Compound, Symmetry, System, expt., Functional, Remark, Result
Fe3OsTa4, #123, -, -, GGA-PBEsol, -, volume 14 Å³ per atom
LaCN2Cl, #11, "biaxial ε∥ = -2.4%, (001) plane", -, GGA-PBEsol, -, me* 1.30 m_e
InGeP, #156, -, -, r²SCAN, doubtful, volumetric mass density 5.732 g/cm3; shortest interatomic distance involving In 2.862 Å
IrMo3Ta4, #47, "biaxial ε∥ = +2.4%, (001) plane", -, GGA-PBEsol, -, volume 17 Å³ per atom
Ga4Co3Pt, #146, -, -, SevenNet-l3i5 (machine-learned potential), -, shear modulus (VRH average) 51.08 GPa; Young's modulus (Voigt–Reuss–Hill average) 137.9 GPa; C11 211.8 GPa; C12 115.0 GPa; C13 121.7 GPa; C33 240.7 GPa
PtHfCa4O8, #10, "biaxial ε∥ = -4.5%, (010) plane", -, v2-sregTM, -, median photon energy of the optical transitions 7.615 eV
Rh, R-3m, at 1.5 GPa, Rh (Fm-3m) at ambient pressure: density = 12.41 g/cm³ (at STP), r²SCAN, -, unit cell dimension a 2.689 Å; c 19.73 Å; volumetric mass density 12.45 g/cm3; mean nearest-neighbour distance 2.677 Å; minimum first-shell distance around Rh 2.677 Å; longest Rh bond length in the first coordination shell 2.706 Å
Li2CuAsS4, Pc, -, -, PET-MAD-S 1.6 (machine-learned potential), -, volume 20 Å³ per atom